Simulation summary

According to RPBE//rev-vdW-DF2, the reaction Ta(HN(CH3)2)(N(CH3)2)4(NH2)* → Ta(N(CH3)2)4(NH2)* + HN(CH3)2* on N-terminated ε-TaN(10-11) (remark: this method puts whole depositions too far uphill) has a reaction energy (each species adsorbed separately) of -1.39 eV.

At the PBEsol level, polar orthorhombic (Pca21) ZrO2 ((101) film at -2% biaxial strain, uniform polarization reversal with the polar and spacer layers swapping roles) (remark: the same calculation in r2SCAN+rVV10 missed its lab check; real films switch at far lower fields) shows an intrinsic coercive field from the path's steepest slope (forward) of 8.5 MV/cm and an intrinsic coercive field from the path's steepest slope (backward) of 8.5 MV/cm.

According to transition-state theory on RPBE with r2SCAN+rVV10's prefactor, a single hafnium adatom at an A-type step, with its square microfacet, on Ir(111) (remark: the same calculation in r2SCAN+rVV10 missed its lab check on barriers) has a rate per path of descending the step by a hop (25 °C) of 0.0042 s⁻¹, a rate per path of descending the step by a hop (100 °C) of 3.8 s⁻¹, a rate per path of descending the step by a hop (250 °C) of 8900 s⁻¹ and a rate per path of descending the step by a hop (400 °C) of 660000 s⁻¹.

According to rev-vdW-DF2, an ordered monolayer of the silanetriol C11H27NO3Si (O-H* + R-Si(OH)3 → O-Si(OH)2R* + H2O, R = 11-aminoundecyl) on β-Si₃N₄(0001) with surface densities of 6.0 nm⁻² for OH and 6.0 nm⁻² for NH (4 molecules per square nanometre, with 2 in the computational cell) (remark: not checked against measurements; the silanes aren't cross-linked; the uncoated surface has a lower, rebuilt form) has a reaction energy per molecule (from the uncoated surface and the gas, negative if favourable) of -1.35 eV and a reaction energy per area (from the uncoated surface and the gas, negative if favourable) of -5.4 eV/nm².

According to r2SCAN+rVV10//rev-vdW-DF2, Ni(cyclo[CCHCHCHCH])(CH₂CHCH₂) at the Al-terminated NiAl(100) surface (remark: the same calculation in rev-vdW-DF2 missed its lab check; an adsorbate's ring lies on the surface, and has nearly left its metal) has a formation energy (against Ni(s), CH4(g) and H2(g)) of 6.92 eV.

At the B3LYP-D4/C-PCM level, the third intermediate in the aqueous cleavage of the Si-O bond of Si(OH)2F-OSiH3 (a cluster model of SiO2) by water (2 further explicit waters, in pure water, associative path; at this point: adduct) shows a Si-O distance (bond to the leaving group) of 1.887 Å.

According to r2SCAN+rVV10, the band of the bend of CH bonded to two C and Ru (mixed with the C-C stretch of CH bonded to two C and Ru; the highest in wavenumber of 5 such; 2 modes per cell) at the reacting site before the step O-Ru(C5H5)* + H2O → O-Ru(OH)* + CpH (earlier: RuCp2 binds at O-H and loses Cp as CpH) on hydroxylated α-cristobalite SiO₂(101) (single silanols, 4.9 OH/nm²) (1.6 nm² surface cell) has a share of the named motion in the band of 56 %.

At the HSE06 on r2SCAN geometries level, 4H-SiC (P63mc) with O on 6.25% of the Si sites (3.0×10²¹ cm⁻³) (periodic array of neutral dopants, site beside 4 C (quasi-cubic), at the undoped r2SCAN lattice, site symmetry m, no spin-orbit coupling) (remark: not checked against measurements; the structure may be peculiar to so small a cell; another form is close in energy, and other methods may prefer it; the valence band edge is ill-defined) shows a calculated mean energy of the impurity band in the gap (above the valence band edge) of 0.07 eV, a calculated bottom of the impurity band in the gap (above the valence band edge) of -0.10 eV, a calculated top of the impurity band in the gap (above the valence band edge) of 0.38 eV, a filling of the impurity band in the gap of 100 %, a share on O of the impurity band in the gap of 27 % and a share on O's neighbors of the impurity band in the gap of 26 %.

At the PBEsol ΔSCF on HSE06 geometries level, an O atom (bonded to 2 Si at 1.60 to 1.62 Å with an angle of 131°; 2.3 Å from the defect's centre; 3.8 Å into the amorphous SiO2 from the interface) at an O vacancy with added 2 F (charge 0; 5.3 Å into the amorphous SiO2 from the interface) in a stack of SiO₂ on InGaZnO₄ (both amorphous, model 2) (remark: atoms' shifts narrowly missed their lab check; one small model of the interface; includes this model's interface dipole) shows a core-level O 1s binding-energy shift (relative to the mean line inside the amorphous InGaZnO4 without the defect) of 2.02 eV, an initial-state part of the O 1s shift (relative to the mean line inside the amorphous InGaZnO4 without the defect) of 0.11 eV and a final-state (screening) part of the O 1s shift (relative to the mean line inside the amorphous InGaZnO4 without the defect) of 1.91 eV.

According to r2SCAN+rVV10, Mg and Hf co-doped wurtzite GaN (16.7% and 16.7% of cation sites, respectively) ((0001) thin film under 0% biaxial strain, one quasirandom Ga₃₂Mg₈Hf₈N₄₈ supercell) has a volume per cation site of 24.24 Å³, a c/a ratio of 1.589, a mean internal parameter u of 0.3832 and a mean in-plane stress (positive if tensile) of 0.0 GPa.

At the r2SCAN+rVV10 level, wurtzite GaN with Sr on 12.5% of the cation sites and Ge on 12.5% of the cation sites (stress-free, one quasi-random Ga36Sr6Ge6N48 cell, lowest unconstrained path found for polarization reversal in 48 formula units) (remark: not checked against measurements) shows a switching barrier of 93.6 meV per formula unit.

At the r2SCAN level, an O atom (bonded to 2 Ga and 2 Zn; to 2 Ga and 1 Zn without the defect; 2.59 Å from the defect) at an O vacancy (charge 0; the missing O was bonded to 2 Ga and 1 Zn; nearest metals Ga at 1.4 Å, Ga at 1.6 Å, Zn at 2.4 Å, Ga at 3.1 Å and Ga at 3.3 Å) in a-Ga-Zn-O (cation ratio Ga:Zn = 2:1) (remark: not checked against measurements; a learned potential made the glass; with the core hole its sign may differ) shows an initial-state O 1s binding-energy shift (relative to its element's mean in the defect-free film) of 0.73 eV and an initial-state O 1s binding-energy shift (relative to the same atom without the defect) of 0.31 eV.

According to ωB97M-V//r2SCAN+rVV10, the reaction GaCH3(g) → GaCH3* (adsorption of a growth species) on clean (110)-oriented InAs surface (1.57 nm² supercell) (remark: not checked against measurements) has an adsorption energy (negative if bound) of -1.37 eV.

According to r2SCAN on HSE06 geometries, the Al-H pair (Al_Si–Hᵢ) in zircon-type ZrSiO₄ (charge +1, spin 1/2, about C1 symmetry, nucleus: O with 1 Al at 1.81 Å and 2 Zr at 2.23 to 2.34 Å, with the most spin) has a quadrupole coupling eQVzz/h of ¹⁷O of -11.4 MHz and a net spin on the atom (in its Voronoi cell) of 0.689 electrons.

According to r2SCAN on HSE06 geometries, antisite N on the B sublattice in h-boron nitride (at the measured lattice, charge +1, spin 1/2, about D3h symmetry, nucleus: B with 3 N at 1.44 to 1.46 Å, 5.0 Å from the atom with the most spin, mean of 6 alike) (remark: in a test radical the isotropic part was over 25% off the all-electron value) has an isotropic ¹¹B hyperfine coupling a of -0.46 MHz and an axial ¹¹B hyperfine coupling b (A∥ = a + 2b) of 0.17 MHz.

At the transition-state theory on RPBE//r2SCAN+rVV10 level, the reaction C5H5* + H* → CpH (ligand's removal by adsorbed hydrogen; following CpH → C5H5* + H*) on bare Ta(110) surface (1.23 nm² supercell) (remark: not checked against measurements; the products lie above the transition state) shows a log10 of the rate constant of crossing the barrier in s⁻¹ (100 °C) of -0.8, a log10 of the rate constant of crossing the barrier in s⁻¹ (200 °C) of 2.2, a log10 of the rate constant of crossing the barrier in s⁻¹ (300 °C) of 4.1 and a log10 of the rate constant of crossing the barrier in s⁻¹ (400 °C) of 5.5.